YCuIn3 (I4mm) | LDA | computed band gap: 0.00 eV
ordered Cd₀.₂Zn₀.₈Se₀.₄Te₀.₆ (R3m, No. 160) | Stillinger-Weber (force field) | bulk modulus: 61 GPa
wolframite InTaO4 (P2/c), +0.5% uniaxial strain along [010] | HSE06+BSE | binding energy of the lowest direct exciton: 0.536 eV | energy of the lowest bright exciton: 5.033 eV | refractive index at 589 nm with excitons: 2.232
ordered Mg₀.₂₅Cd₀.₇₅S₀.₇₅Se₀.₂₅ (Cm, No. 8) | PBEsol | mean electron mass: 0.14 electron masses
VSe (P6₃/mmc, No. 194) | r²SCAN (remark: not the ground state) | net moment: 1.50 μB per atom
TiC (P6̄m2, No. 187) | HISS | lowest optical phonon at the zone centre (negative if imaginary): -259.2 cm⁻¹
In₃Zn (Pm3̄m, No. 221) | LDA | lowest optical phonon at the zone centre (negative if imaginary): 47.98 cm⁻¹
ordered AlAs₀.₂₅Sb₀.₇₅ (P3m1, No. 156), +1.5% uniaxial deformation along [0001] | r²SCAN (remark: without LO-TO splitting) | top optical phonon: 352 cm⁻¹